| Formula | Space group | System | Functional | Remark | Result |
|---|---|---|---|---|---|
| tetragonal BaNb7O9 | P4/mmm | N interstitial (N_i) | DFT-PBEsol | - | binding energy for single-N insertion 1.17 eV; volume change on inserting one N atom 4.4 Å³; change in total magnetic moment of the cell on adding one N atom 0.00 Bohr magnetons |
| Ti3Be2 | P4/mbm | (101) surface | DFT-r2SCAN | - | surface energy γ 2.3 J/m² |
| tetragonal MgCu2Ga3 | P4mm | - | DFT-r2SCAN | - | rigidity modulus 22 GPa; E-modulus 61 GPa |
| tetragonal barium tritelluride | P-421m | - | DFT-r2SCAN | - | average volume per atom 36 Å³/atom |
| tetragonal ZnAlBS4 | I-4 | - | r²SCAN+rVV10 | - | formation energy per atom -0.9 eV atom⁻¹ |
| pyrite-type MgSe2 | - | - | DD-r²SCANH with spin-orbit coupling | - | calculated band gap 3.0 eV |
| CaNbO4 | P21/c | (100) surface | DFT-r2SCAN | may be polar | surface energy γ 0.9 J/m² |
| V4GaC3 | P63/mmc | - | DFT (LDA) | - | formation energy per atom -0.6 eV atom⁻¹ |
| tetragonal Mn3Ni9Ga3Al | P4/mmm | - | DFT-r2SCAN | - | average volume per atom 12 Å³/atom |
| tetragonal Rb2MgCl4 | I4/mmm | - | TDDFT on the F centre (PBE0, in an embedded cluster) | - | TDDFT mean energy of the F-centre absorption band 2.67 eV; TD-DFT energy of the lowest component of the F-centre absorption band 2.48 eV; F-centre absorption band splitting by time-dependent density functional theory 0.29 eV |
| cubic ordered CaTe0.75S0.25 | P-43m | - | r²SCAN+rVV10 | - | calculated band gap 2.7 eV |
| triclinic Gd8Al7SiO24(2 0 1) surface | P-1 | - | DFT-r2SCAN | perhaps lowered by a distortion | surface energy γ 1.4 J/m² |
| orthorhombic DyFe2SiC(1 1 2) surface | Cmcm | slab: large | learned potential, on a structure that it relaxed and DFT didn't | - | MLIP adsorption energy of H (MLIP-relaxed structure, no DFT relaxation) -0.99 eV |
| cubic FePdSb6(2 0 1) surface | Pn-3 | spin-restricted | DFT-r2SCAN | - | surface energy γ 0.9 J/m² |
| orthorhombic Y2InSn3 | Amm2 | - | DFT-r2SCAN | - | rigidity modulus 37 GPa; E-modulus 93 GPa |
| tetragonal LaCoSb2 | P4/nmm | - | r²SCAN+rVV10 | - | rigidity modulus 39 GPa; E-modulus 100 GPa |